Relaxed structures from a DFT study of these cases:
- an O vacancy with added 2 H near the interface of SiO2 on the polar faces of Al0.25Ga0.75N
- an O vacancy near the interface of SiO2 on the polar faces of Al0.25Ga0.75N

They can include metastable forms and reference structures, such as a clean host or a free molecule. Learned potentials proposed many of the starting structures, and made any amorphous part.

A periodic cell (Al20Ga59H8N75O72Si33, charge +2), relaxed in r2SCAN:
267
Lattice="11.4786 0 0 -0.4415 11.4701 0 0.8757 -0.6175 24.9292" pbc="T T T"
N 8.483 7.183 0.49
N 2.288 8.845 0.451
N 4.613 11.073 0.586
N 9.394 4.164 0.696
N 3.283 5.725 0.732
N 0.15 6.454 0.716
N 5.41 7.94 0.69
N 6.229 4.902 0.758
N 10.744 9.572 0.849
N 7.774 10.332 0.845
N 1.87 0.424 0.873
N 10.364 1.141 0.939
N 7.215 1.913 0.876
N 1.024 3.403 0.861
N 4.123 2.707 0.963
Ga 8.02 5.415 1.248
Ga 10.28 7.721 1.224
Ga 4.083 9.31 1.205
Ga 6.782 0.091 1.341
Ga 3.735 0.857 1.301
Ga 11.144 4.707 1.34
Ga 1.91 7.042 1.264
Ga 7.209 8.523 1.298
Al 1.042 10.074 1.275
Ga 9.004 2.399 1.405
Ga 2.776 3.984 1.431
Al 5.009 6.183 1.377
Al 9.474 10.863 1.433
Al 0.583 1.664 1.459
Ga 5.9 3.178 1.503
N 8.028 5.461 3.25
N 10.266 7.734 3.217
N 4.098 9.24 3.224
N 1.092 9.996 3.205
N 6.768 0.1 3.306
N 3.718 0.868 3.292
N 0.618 1.657 3.333
N 11.163 4.7 3.299
N 4.998 6.231 3.288
N 1.965 7.025 3.268
N 7.152 8.497 3.259
N 9.436 10.807 3.316
N 8.966 2.416 3.361
N 5.9 3.215 3.426
N 2.799 4.008 3.377
Ga 1.942 0.339 3.866
Ga 10.315 1.134 3.923
Ga 4.113 2.664 3.941
Ga 1.023 3.447 3.946
Ga 9.382 4.222 3.918
Al 6.313 4.989 3.912
Al 3.254 5.761 3.904
Ga 0.155 6.496 3.861
Ga 8.506 7.235 3.881
Al 5.416 8.004 3.853
Al 2.376 8.775 3.872
Ga 10.774 9.514 3.852
Ga 7.653 10.284 3.905
Ga 4.566 11.032 3.903
Ga 7.203 1.882 3.962
N 1.932 0.354 5.83
N 6.322 4.988 5.822
N 3.226 5.768 5.827
N 5.409 8.044 5.779
N 2.399 8.755 5.815
N 10.767 9.528 5.817
N 10.312 1.125 5.877
N 7.187 1.852 5.916
N 4.107 2.663 5.906
N 0.99 3.457 5.901
N 9.434 4.226 5.884
N 0.177 6.466 5.855
N 8.516 7.26 5.85
N 7.617 10.324 5.882
N 4.593 11.022 5.888
Ga 8.976 2.411 6.447
Ga 2.777 3.972 6.446
Al 11.174 4.717 6.436
Al 1.915 7.003 6.399
Ga 10.295 7.758 6.442
Al 4.137 9.271 6.44
Ga 1.049 10.044 6.439
Ga 9.424 10.791 6.437
Al 6.756 0.098 6.472
Ga 3.695 0.846 6.464
Ga 0.61 1.628 6.455
Ga 5.896 3.202 6.469
Ga 8.076 5.482 6.504
Ga 5.013 6.267 6.476
Ga 7.171 8.52 6.48
N 11.174 4.688 8.343
N 1.919 6.982 8.319
N 6.75 0.12 8.387
N 3.669 0.892 8.441
N 0.64 1.585 8.433
N 8.976 2.399 8.395
N 5.863 3.242 8.449
N 2.807 3.934 8.438
N 10.27 7.785 8.406
N 4.178 9.247 8.371
N 1.062 10.109 8.421
N 9.434 10.781 8.4
N 8.034 5.462 8.479
N 5.064 6.265 8.497
N 7.129 8.494 8.464
Al 4.131 2.664 8.907
Ga 0.111 6.489 8.929
Ga 2.379 8.782 8.899
Al 1.957 0.373 9.043
Ga 10.303 1.107 8.957
Ga 7.195 1.918 8.992
Ga 0.995 3.399 8.973
Ga 9.408 4.191 8.996
Ga 3.277 5.744 8.96
Ga 7.646 10.291 8.984
Ga 4.554 11.051 9.029
Al 6.319 4.968 9.121
Ga 8.51 7.263 9.097
Al 5.423 8.026 9.142
Ga 10.781 9.544 9.055
N 4.101 2.714 10.786
N 2.365 8.694 10.838
N 10.294 1.134 10.915
N 9.45 4.111 10.941
N 0.149 6.507 10.863
N 7.677 10.305 10.915
N 1.985 0.398 11.002
N 7.254 1.93 10.975
N 0.994 3.322 11.011
N 3.207 5.751 11.035
N 4.53 11.035 11.047
N 6.321 4.945 11.093
N 8.529 7.266 11.054
N 10.83 9.587 11.077
Ga 2.756 3.935 11.218
Al 1.862 6.982 11.193
N 5.338 8.085 11.153
Al 9.006 2.38 11.409
Ga 6.786 0.12 11.528
Ga 11.2 4.719 11.524
Ga 9.42 10.812 11.482
Ga 3.794 0.99 11.569
Al 0.564 1.537 11.554
Ga 5.844 3.114 11.595
Ga 1.185 10.046 11.573
Ga 8.159 5.438 11.655
Ga 7.206 8.56 11.693
Al 3.935 9.335 11.661
Ga 5.006 6.237 11.817
Ga 10.322 7.758 11.75
O 5.089 2.024 13.01
O 2.621 9.754 13.083
O 11.702 1.058 13.198
O 7.055 0.113 13.297
H 9.365 2.023 13.323
O 11.434 5.15 13.261
H 10.518 7.853 13.268
O 8.731 5.242 13.352
O 7.449 8.994 13.459
O 4.968 5.952 13.621
H 2.793 0.448 13.738
O 9.095 11.051 13.797
Si 10.342 1.013 14.035
H 2.769 1.146 14.003
Si 7.466 10.473 14.074
Si 10.114 5.228 14.179
O 3.35 7.742 14.514
Si 5.199 2.344 14.623
O 6.419 3.434 14.732
Si 2.999 9.303 14.659
O 4.361 10.138 14.835
Si 4.121 6.371 14.937
O 3.708 2.878 14.994
O 10.133 3.882 15.076
O 2.894 5.312 15.174
O 10.147 6.489 15.208
O 10.62 1.439 15.547
O 5.514 1.087 15.569
O 6.851 10.553 15.573
O 1.141 3.256 15.661
Si 2.659 3.831 15.791
O 1.904 9.522 15.814
O 7.766 5.608 15.852
Si 5.296 10.981 15.86
Si 11.061 2.969 16.013
Si 7.126 4.105 16.049
O 5.003 6.585 16.31
Si 8.964 6.668 16.289
O 8.669 8.271 16.466
O 10.942 9.663 16.616
O 8.135 3.031 16.711
O 5.91 4.294 17.101
Si 0.978 9.389 17.168
O 3.004 3.837 17.338
Si 9.494 9.397 17.323
O 4.777 10.588 17.322
O 10.6 3.139 17.554
O 8.634 10.753 17.571
Si 5.566 5.782 17.651
O 9.454 6.179 17.748
O 1.067 7.929 17.902
Si 9.043 2.989 18.07
O 1.444 10.539 18.227
O 6.904 6.302 18.453
Si 3.119 4.623 18.736
O 4.377 5.651 18.721
O 8.882 1.588 18.825
O 9.877 8.909 18.82
Si 5.343 -0.455 18.89
Si 8.468 0.034 18.903
O 1.807 5.54 18.948
Si 8.403 5.795 18.926
O 6.89 -0.085 19.058
O 4.486 0.904 19.121
O 8.532 4.176 19.055
Si 1.367 7.064 19.275
Si 1.677 -0.372 19.759
O 3.374 3.429 19.771
O 4.44 9.729 19.778
O 2.09 1.178 19.96
O 2.596 7.807 20.01
Si 3.571 1.858 20.082
Si 9.939 9.842 20.162
O 8.635 10.779 20.217
O 11.174 10.872 20.153
O 8.878 6.508 20.284
O 11.555 6.889 20.258
Si 3.26 9.105 20.714
O 2.132 10.262 20.807
Si 10.169 7.131 21.053
O 10.023 8.726 21.306
O 4.321 1.916 21.506
O 5.78 -0.237 22.067
O 3.636 8.665 22.236
Si 5.239 1.176 22.591
O 10.091 6.463 22.558
O 5.34 4.189 23.244
O 1.543 7.322 23.246
O 6.137 8.648 23.163
O 11.474 4.284 23.294
O 6.44 1.944 23.374
O 10.184 1.921 23.396
O 8.775 4.121 23.398
O 2.743 4.705 23.354
O 7.386 6.26 23.398
O 1.543 0.891 23.505
O 4.667 6.616 23.547
Si 2.693 8.386 23.547
Ga 6.013 10.39 23.507
O 8.199 -0.553 23.568
O 8.728 8.334 23.571
O 10.336 10.354 23.624
O 4.129 0.66 23.739
Ga 7.012 3.724 23.727
Ga 1.183 5.581 23.681
Si 8.946 6.746 23.674
O 2.003 9.871 23.679
Si 10.202 3.468 23.803
Si 6.139 7.245 23.837
Ga 11.276 0.6 23.878
Si 4.194 5.081 23.853
Si 2.713 -0.045 24.036
Si 8.86 9.863 23.997
H 8.053 1.271 24.778
H 1.93 2.776 24.763
H 11.563 9.05 24.756
H 5.092 2.136 24.877

A periodic cell (Al20Ga59H8N75O72Si33, charge +1, net moment 1 μB), relaxed in r2SCAN:
267
Lattice="11.4786 0 0 -0.4415 11.4701 0 0.8757 -0.6175 24.9292" pbc="T T T"
N 8.511 7.149 0.514
N 2.326 8.814 0.467
N 4.648 11.047 0.597
N 9.432 4.133 0.699
N 3.319 5.694 0.74
N 0.186 6.424 0.723
N 5.438 7.916 0.707
N 6.263 4.872 0.763
N 1.911 0.401 0.88
N 10.403 1.109 0.942
N 7.254 1.885 0.881
N 1.061 3.373 0.862
N 10.779 9.542 0.861
N 7.81 10.312 0.87
N 4.16 2.672 0.959
Ga 10.319 7.69 1.242
Ga 4.118 9.286 1.228
Ga 3.773 0.827 1.321
Ga 8.056 5.378 1.264
Ga 1.947 7.012 1.281
Ga 7.241 8.498 1.318
Al 1.081 10.047 1.284
Ga 6.814 0.068 1.36
Ga 9.045 2.37 1.416
Ga 2.815 3.95 1.436
Ga 11.183 4.678 1.352
Al 5.045 6.154 1.389
Al 0.622 1.636 1.468
Ga 5.936 3.148 1.508
Al 9.516 10.835 1.452
N 10.317 7.703 3.228
N 4.145 9.212 3.239
N 1.141 9.967 3.212
N 6.811 0.072 3.319
N 3.763 0.837 3.302
N 0.664 1.628 3.337
N 11.211 4.671 3.303
N 8.076 5.426 3.257
N 5.044 6.201 3.295
N 2.012 6.997 3.273
N 7.198 8.466 3.275
N 9.488 10.778 3.329
N 9.015 2.387 3.368
N 5.945 3.185 3.425
N 2.845 3.978 3.375
Ga 1.986 0.309 3.883
Ga 10.366 1.107 3.942
Ga 9.435 4.193 3.936
Al 6.361 4.956 3.922
Al 3.299 5.73 3.915
Ga 0.208 6.463 3.883
Ga 8.558 7.201 3.891
Al 5.461 7.972 3.873
Al 2.423 8.745 3.891
Ga 10.826 9.483 3.872
Ga 7.703 10.259 3.916
Ga 4.61 11.003 3.927
Ga 7.25 1.858 3.971
Ga 4.158 2.636 3.953
Ga 1.071 3.418 3.959
N 1.983 0.322 5.838
N 6.379 4.952 5.823
N 3.276 5.739 5.824
N 5.463 8.011 5.796
N 2.459 8.725 5.828
N 10.83 9.495 5.831
N 10.371 1.099 5.889
N 7.243 1.826 5.916
N 4.159 2.634 5.902
N 1.044 3.427 5.899
N 9.499 4.199 5.894
N 0.245 6.432 5.868
N 8.582 7.222 5.85
N 7.678 10.297 5.883
N 4.646 10.991 5.907
Al 1.982 6.974 6.435
Al 6.817 0.073 6.474
Ga 3.741 0.825 6.482
Ga 0.673 1.607 6.484
Ga 9.031 2.387 6.459
Ga 5.944 3.169 6.485
Ga 2.827 3.946 6.468
Al 11.241 4.684 6.472
Ga 8.132 5.445 6.517
Ga 5.058 6.219 6.487
Ga 10.363 7.718 6.458
Ga 7.24 8.487 6.468
Al 4.19 9.238 6.467
Ga 1.116 10.013 6.466
Ga 9.488 10.763 6.451
N 1.999 6.963 8.35
N 6.822 0.097 8.381
N 3.716 0.869 8.446
N 0.714 1.562 8.444
N 9.034 2.378 8.397
N 2.862 3.91 8.414
N 11.254 4.659 8.373
N 10.352 7.741 8.411
N 7.223 8.459 8.433
N 4.247 9.213 8.416
N 1.141 10.072 8.442
N 9.505 10.755 8.41
N 5.917 3.203 8.451
N 8.097 5.424 8.485
N 5.119 6.205 8.48
Ga 10.378 1.103 8.95
Al 4.163 2.658 8.946
Ga 7.256 1.897 9.009
Ga 9.486 4.162 9.02
Ga 0.204 6.457 8.974
Ga 2.436 8.746 8.973
Ga 7.706 10.259 8.97
Ga 4.62 11.059 9.005
Al 2.012 0.342 9.091
Ga 1.099 3.374 9.07
Al 6.376 4.924 9.127
Ga 3.329 5.676 9.051
Ga 8.593 7.222 9.095
Al 5.533 7.947 9.077
Ga 10.86 9.501 9.056
N 4.14 2.689 10.782
N 10.346 1.122 10.897
N 0.255 6.498 10.905
N 7.741 10.274 10.905
N 2.027 0.363 11.034
N 7.313 1.904 10.987
N 1.043 3.285 11.042
N 9.509 4.087 10.962
N 3.275 5.719 11.043
N 8.62 7.222 11.041
N 5.511 7.991 11.044
N 2.479 8.707 10.973
N 10.899 9.542 11.047
N 4.612 11.024 11.03
N 6.375 4.901 11.092
Al 1.971 6.965 11.302
Al 4.203 9.25 11.327
Ga 9.509 10.783 11.339
Al 9.063 2.354 11.439
Ga 6.865 0.101 11.543
Ga 11.284 4.685 11.543
Ga 3.831 0.984 11.578
Al 0.608 1.509 11.605
Ga 5.857 3.067 11.58
Ga 8.204 5.401 11.644
Ga 2.827 3.87 11.717
Ga 7.322 8.514 11.681
Ga 1.201 10.039 11.733
Ga 5.045 6.177 11.802
Ga 10.402 7.727 11.759
O 5.092 1.958 13.014
O 11.622 0.881 13.191
O 7.075 0.059 13.311
H 9.348 1.903 13.335
O 11.404 5.16 13.283
H 10.514 7.858 13.28
O 8.691 5.227 13.364
O 7.438 8.935 13.451
O 1.771 9.779 13.454
O 5.004 6.07 13.629
H 2.623 0.496 13.757
H 2.769 1.217 13.896
Si 10.31 0.893 14.108
Si 7.413 10.392 14.131
O 9.017 10.97 14.104
Si 10.077 5.22 14.182
O 3.244 7.785 14.398
Si 5.159 2.317 14.617
O 6.368 3.424 14.704
Si 2.7 9.297 14.676
O 4.042 10.236 14.692
Si 4.069 6.455 14.892
O 3.691 2.875 15.032
O 10.082 3.871 15.074
O 2.892 5.341 15.136
O 10.103 6.477 15.219
O 6.598 10.365 15.54
O 5.474 1.051 15.555
O 10.655 1.443 15.568
O 1.104 3.309 15.649
Si 2.634 3.866 15.761
O 7.694 5.638 15.829
Si 5.074 10.913 15.764
Si 11.034 2.982 16.009
Si 7.048 4.136 16.008
O 1.954 9.358 16.091
O 4.907 6.675 16.305
Si 8.905 6.671 16.276
O 8.62 8.274 16.454
O 10.916 9.63 16.646
O 8.054 3.071 16.683
O 5.812 4.347 17.035
O 4.553 10.532 17.24
O 2.921 3.892 17.324
Si 0.902 9.32 17.305
Si 9.446 9.399 17.304
O 10.528 3.144 17.546
O 8.575 10.757 17.497
Si 5.476 5.827 17.615
O 9.372 6.181 17.745
Si 8.961 2.996 18.034
O 0.929 7.858 18.027
O 6.822 6.31 18.436
O 1.318 10.482 18.372
Si 3.068 4.612 18.747
O 4.308 5.662 18.71
Si 8.361 0.021 18.815
O 8.751 1.583 18.761
O 9.806 8.945 18.822
Si 4.777 10.965 18.792
O 6.782 -0.164 18.905
Si 8.314 5.789 18.912
O 8.448 4.17 19.04
O 4.398 0.868 19.074
O 1.749 5.489 19.068
Si 1.294 7.012 19.373
O 3.349 3.385 19.743
O 4.335 9.715 19.747
Si 1.587 -0.401 19.885
O 2.045 1.143 20.057
Si 3.536 1.819 20.079
O 2.526 7.777 20.081
Si 9.826 9.855 20.177
O 8.525 10.801 20.153
O 8.791 6.481 20.284
O 11.478 6.864 20.345
O 11.082 10.863 20.301
Si 3.207 9.086 20.741
O 2.069 10.228 20.909
Si 10.064 7.118 21.068
O 9.856 8.711 21.302
O 4.353 1.877 21.471
O 5.816 -0.271 22.063
O 3.657 8.649 22.247
Si 5.263 1.143 22.57
O 10.045 6.441 22.564
O 5.367 4.17 23.245
O 6.149 8.622 23.176
O 11.486 4.279 23.289
O 1.579 7.292 23.262
O 6.458 1.918 23.357
O 10.231 1.894 23.395
O 8.797 4.079 23.406
O 2.771 4.669 23.366
O 7.39 6.225 23.425
O 1.573 0.85 23.506
Ga 6.038 10.367 23.516
O 8.228 -0.582 23.581
O 4.679 6.594 23.561
O 8.721 8.303 23.627
Si 2.731 8.353 23.567
O 10.36 10.315 23.632
O 4.154 0.63 23.721
Ga 7.034 3.692 23.733
Ga 1.214 5.553 23.692
Si 8.943 6.715 23.712
O 2.031 9.833 23.715
Si 10.232 3.441 23.808
Ga 11.307 0.562 23.885
Si 4.22 5.053 23.865
Si 6.151 7.222 23.857
Si 2.747 -0.077 24.044
Si 8.885 9.836 24.023
H 8.097 1.238 24.784
H 1.967 2.747 24.766
H 11.599 9.018 24.769
H 5.128 2.092 24.873

A periodic cell (Al20Ga59H8N75O72Si33), relaxed in r2SCAN:
267
Lattice="11.4786 0 0 -0.4415 11.4701 0 0.8757 -0.6175 24.9292" pbc="T T T"
N 2.249 8.857 0.427
N 8.443 7.2 0.496
N 4.569 11.07 0.565
N 9.347 4.173 0.662
N 6.191 4.909 0.727
N 3.245 5.733 0.695
N 0.107 6.462 0.673
N 5.376 7.943 0.665
N 1.818 0.426 0.85
N 7.166 1.918 0.848
N 0.981 3.41 0.827
N 10.701 9.577 0.82
N 7.728 10.334 0.814
N 10.319 1.152 0.911
N 4.075 2.715 0.94
Ga 7.976 5.421 1.238
Ga 1.867 7.045 1.238
Ga 10.242 7.727 1.213
Ga 4.043 9.309 1.197
Ga 6.736 0.098 1.324
Ga 3.688 0.863 1.281
Ga 11.1 4.716 1.31
Ga 7.162 8.53 1.295
Al 0.996 10.079 1.262
Al 0.538 1.674 1.439
Ga 8.953 2.408 1.38
Ga 2.731 3.995 1.409
Al 4.966 6.188 1.358
Al 9.429 10.87 1.406
Ga 5.852 3.186 1.483
N 7.967 5.464 3.223
N 1.913 7.03 3.227
N 10.213 7.735 3.187
N 7.09 8.501 3.237
N 4.043 9.243 3.2
N 1.039 10.001 3.175
N 6.702 0.108 3.275
N 3.663 0.874 3.26
N 0.565 1.666 3.302
N 8.905 2.425 3.324
N 2.748 4.017 3.344
N 11.108 4.71 3.257
N 4.943 6.235 3.26
N 9.376 10.812 3.28
N 5.841 3.224 3.395
Ga 1.888 0.345 3.85
Ga 0.106 6.501 3.847
Al 5.354 8.004 3.849
Ga 10.718 9.517 3.826
Ga 10.257 1.144 3.892
Ga 7.139 1.891 3.942
Ga 4.056 2.669 3.934
Ga 0.971 3.461 3.922
Ga 9.329 4.23 3.895
Al 6.251 4.991 3.906
Al 3.198 5.768 3.892
Ga 8.449 7.238 3.861
Al 2.317 8.777 3.858
Ga 7.586 10.292 3.88
Ga 4.501 11.039 3.901
N 1.866 0.359 5.795
N 10.239 1.134 5.827
N 9.373 4.239 5.842
N 6.247 4.984 5.804
N 3.159 5.778 5.797
N 0.124 6.473 5.819
N 8.444 7.259 5.81
N 5.33 8.041 5.762
N 2.328 8.759 5.781
N 10.7 9.524 5.767
N 7.525 10.326 5.831
N 7.11 1.858 5.88
N 4.04 2.664 5.883
N 0.931 3.474 5.853
N 4.51 11.028 5.875
Ga 0.545 1.649 6.413
Ga 8.899 2.426 6.411
Ga 2.717 3.986 6.45
Al 11.115 4.726 6.42
Al 1.86 7.013 6.412
Ga 10.227 7.751 6.411
Al 4.054 9.27 6.441
Ga 0.978 10.048 6.423
Ga 9.341 10.785 6.368
Al 6.677 0.109 6.457
Ga 3.612 0.859 6.484
Ga 5.822 3.201 6.49
Ga 8.003 5.48 6.489
Ga 4.934 6.26 6.494
Ga 7.097 8.518 6.457
N 8.894 2.415 8.334
N 11.113 4.705 8.304
N 1.863 7.005 8.317
N 10.186 7.762 8.346
N 9.32 10.759 8.287
N 6.657 0.135 8.358
N 0.556 1.62 8.351
N 2.75 3.95 8.395
N 7.953 5.449 8.442
N 7.05 8.483 8.416
N 4.08 9.242 8.356
N 0.958 10.12 8.38
N 3.556 0.903 8.465
N 5.791 3.233 8.458
N 4.982 6.248 8.489
Ga 10.219 1.086 8.81
Ga 0.056 6.503 8.917
Ga 7.548 10.288 8.938
Al 1.799 0.387 9.028
Ga 7.146 1.92 9.021
Al 4.042 2.698 8.966
Ga 0.958 3.431 8.981
Ga 9.351 4.197 8.975
Ga 2.27 8.815 8.966
Ga 10.661 9.534 8.987
Ga 4.465 11.041 9.013
Al 6.248 4.965 9.14
Ga 3.191 5.728 9.054
Ga 8.433 7.243 9.068
Al 5.342 8.013 9.12
N 10.205 1.047 10.693
N 4.033 2.716 10.828
N 11.568 6.55 10.833
N 0.919 3.383 10.925
N 9.399 4.126 10.901
N 2.218 8.799 10.9
N 10.631 9.553 10.922
N 7.536 10.3 10.857
N 1.73 0.47 10.997
N 7.267 1.922 10.999
N 8.447 7.223 11.011
N 4.4 11.026 11.013
N 6.262 4.943 11.109
N 3.123 5.77 11.061
N 5.289 8.068 11.073
Al 1.796 7.041 11.249
Ga 3.573 0.951 11.307
Al 11.787 1.697 11.448
Al 9.084 2.365 11.408
Ga 9.288 10.8 11.379
Ga 6.663 0.132 11.51
Ga 11.156 4.759 11.48
Ga 5.8 3.099 11.617
Ga 7.135 8.534 11.629
Ga 2.679 3.917 11.669
Ga 8.114 5.411 11.686
Ga 10.225 7.776 11.688
Al 3.896 9.269 11.692
Ga 0.886 10.077 11.698
Ga 4.925 6.252 11.821
O 10.416 2.07 12.844
O 5.342 2.166 13.143
H 2.699 3.735 13.187
O 11.456 5.195 13.215
H 10.422 7.863 13.203
H 0.737 10.191 13.229
O 6.82 -0.155 13.265
O 3.22 9.09 13.291
O 8.769 5.201 13.381
O 7.578 8.909 13.379
O 9.433 -0.3 13.651
O 5.051 6.25 13.655
Si 7.455 10.383 13.985
Si 9.817 1.272 14.162
Si 10.174 5.218 14.18
H 8.51 1.849 14.464
Si 5.431 2.384 14.735
Si 3.267 9.196 14.904
O 6.555 3.557 14.954
O 10.3 3.893 15.126
Si 4.433 6.358 15.145
O 4.266 10.434 15.127
O 3.928 2.747 15.213
O 10.241 6.483 15.217
O 10.924 1.408 15.336
O 3.199 5.282 15.252
O 3.821 7.808 15.465
O 6.962 10.439 15.528
O 1.36 3.278 15.616
O 5.934 1.169 15.674
Si 2.885 3.804 15.831
O 1.898 9.438 15.774
Si 11.298 2.918 15.927
Si 5.494 11.052 15.951
O 8.029 5.462 16.09
Si 7.362 3.979 16.284
O 5.468 6.212 16.41
Si 9.158 6.614 16.397
O 8.752 8.192 16.578
O 10.969 9.665 16.72
O 8.416 2.861 16.799
Si 1.042 9.379 17.153
O 3.138 3.844 17.405
Si 9.534 9.349 17.423
O 10.903 2.974 17.506
O 6.286 4.057 17.502
O 5.182 10.668 17.477
O 8.619 10.669 17.717
Si 5.877 5.586 17.858
O 9.746 6.199 17.851
O 1.126 7.956 17.977
Si 9.383 2.871 18.113
O 1.563 10.549 18.181
O 7.186 6.177 18.659
Si 3.279 4.644 18.779
O 4.598 5.594 18.833
O 9.232 1.51 18.948
O 9.934 8.846 18.916
Si 5.553 -0.367 19.025
O 1.996 5.6 18.966
Si 8.722 5.711 19.016
Si 8.618 0.025 19.073
O 8.941 4.099 19.087
O 4.593 0.936 19.181
Si 1.527 7.103 19.315
O 7.051 0.114 19.36
Si 1.785 -0.359 19.698
O 3.444 3.457 19.841
O 2.149 1.204 19.892
O 4.62 9.785 19.86
O 2.77 7.87 20.005
Si 3.623 1.879 20.092
O 11.296 10.842 20.12
Si 10.083 9.793 20.231
O 9.147 6.408 20.401
O 11.785 6.863 20.384
O 8.774 10.715 20.366
Si 3.394 9.171 20.733
O 2.263 10.326 20.772
Si 10.393 7.105 21.161
O 10.257 8.701 21.386
O 4.29 1.916 21.557
O 5.758 -0.233 22.085
O 3.67 8.727 22.281
Si 5.218 1.172 22.619
O 10.222 6.485 22.689
O 6.166 8.643 23.132
O 5.32 4.193 23.212
O 1.557 7.32 23.2
O 8.753 4.121 23.346
O 11.48 4.233 23.272
O 2.722 4.725 23.313
O 6.417 1.947 23.392
O 10.137 1.918 23.366
O 7.407 6.273 23.382
O 8.162 -0.544 23.547
O 1.512 0.902 23.474
O 4.672 6.616 23.508
O 8.738 8.35 23.518
Si 2.67 8.409 23.537
Ga 5.98 10.372 23.513
Ga 1.148 5.585 23.647
O 1.941 9.878 23.646
O 10.301 10.376 23.606
Ga 6.992 3.736 23.712
Si 8.961 6.77 23.685
O 4.1 0.642 23.751
Si 10.172 3.466 23.773
Si 4.173 5.09 23.819
Si 6.14 7.242 23.813
Ga 11.245 0.616 23.86
Si 2.668 -0.044 24.019
Si 8.826 9.875 23.971
H 1.887 2.783 24.731
H 11.524 9.053 24.728
H 7.998 1.276 24.752
H 5.048 2.152 24.857
